Within LAK on r2SCAN geometries, a Ga atom (bonded to 4 O; 2.41 Å from the defect) at interstitial H (charge -1; as a hydroxyl; nearest metals Ga at 2.4 Å, In at 2.6 Å, In at 2.7 Å, Ga at 2.7 Å and Ga at 2.9 Å) in low-density a-InGaZnO4 (ρ = 5.53 g/cm³) (remark: such values missed their lab check; a learned potential made the glass; metals trap two of the electrons, and in HSE06 such forms are almost never as stable as charge +1) is found to have a ⁷¹Ga C_Q of 17.1 MHz.
A Ga atom (bonded to 4 O; 2.97 Å from the defect) at interstitial H (charge -1; as H on metal; nearest metals Ga at 1.6 Å, Ga at 2.8 Å, Ga at 2.9 Å, Ga at 3.0 Å and Ga at 3.2 Å) in am-Ga2O3 was studied in HSE06 on r2SCAN geometries (remark: such values missed their lab check; a learned potential made the glass; usually not the lowest form at this charge), where its ⁷¹Ga C_Q equals 23.6 MHz.